First-principles data

| Crystal | Symmetry | Case | Theory | Volume [Å³ per atom] |
|---|---|---|---|---|
| HfZrV6Ge4 | Amm2, No. 38 | -2.4% equibiaxial strain in (001) | DFT (PBEsol) | 15 |